rev-vdW-DF2 predicts that C5H5 adsorbed on the (100) surface of rhodium has a shortest C-Rh distance (adsorbate C, surface Rh) of 2.14 Å and a longest carbon-carbon bond length in the adsorbate of 1.48 Å.